A (0001) film of SiO2 (about 9 Å thick) was studied in revTPSS, where its E_vac − E_VBM equals 8.4 eV.
K₂ClBr (space group R3̄m) was studied in HSE06 hybrid DFT, where its calculated lowest direct bandgap equals 6.140 eV.
Within DFT (PBE), CoNiGe₂(010) surface (space group Pmc2₁) (17.8 Å thick) is found to have an electronic density of states near the Fermi level (within about 0.2 eV) of 0.385 states/eV per atom.
Within DFT-LDA, a substitutional Ti impurity at the Sc site (Ti_{Sc}) in LiScCoH₅ (space group P4/nmm) (sublattice concentration 1/4) (remark: doubtful: the moment doesn't fit the electron count, so bands are partly filled on this k-mesh) is found to have a total magnetic moment per cell of 0.569 μ_B and a largest single-site spin moment (m_max) of 0.137 μ_B.
Within DFT (PBEsol), LaAl₂Ge₂ (space group P3̄m1) is found to have an electronic density of states near the Fermi level (within about 0.4 eV) of 0.357 states/eV per atom.
Within rVV10, TaMoS2Se2 (space group P3m1) is found to have an electronic density of states near the Fermi level (within about 0.4 eV) of 0.365 states/eV per atom.
Within HSE06@PBE, Li₄NCl(112̄0) surface (space group R3̄m) (3.6 Å thick) is found to have an E_vac − E_CBM of 1.7 eV.
GaAlSb₂(112̄0) surface (space group R3m) (8.7 Å thick) was studied in DFT-LDA, where its E_vac − E_VBM equals 4.9 eV.